Computed values

When a (021) slab of Nb₈Ga₇BO₃₂ in Cm, #8 is calculated with DFT (r2SCAN), the specific surface energy is 0.84 J/m2.
When a (11-21) slab of In₃Rh₂Sc₃ in P-62m, #189 is calculated with DFT (r2SCAN), the specific surface energy is 1.18 J/m2.
When the (001) surface of Sc5O7 in C2/m is calculated with DFT (r2SCAN), the specific surface energy is 1.18 J/m2.
We ran DFT (r2SCAN) on a (001) slab of Ta₃ZrC₄ in I4/mmm, #139 and found that its specific surface energy is 1.68 J/m2.